Simulation summary

With MS0, we obtain for Sc<sub>5</sub>Ni<sub>2</sub>Bi (I4/mcm) a near-Fermi-level density of states (DOS, window half-width ≈ 0.4 eV) of 1.013 states/eV per atom.
Calculations on a Mn<sub>Al</sub> center (next to 6 Al and 6 Co) in Co<sub>2</sub>Al<sub>5</sub> (P6<sub>3</sub>/mmc) (sublattice concentration 1/20) with SOGGA11 yield a near-Fermi-level density of states (DOS, window half-width ≈ 0.4 eV) of 0.384 states/eV per atom, a DOS spin polarization near E<sub>F</sub> of 3.19 %, a total spin magnetic moment of the cell of 3.45 Bohr magnetons and a maximum spin magnetic moment on a single atom of 2.649 Bohr magnetons.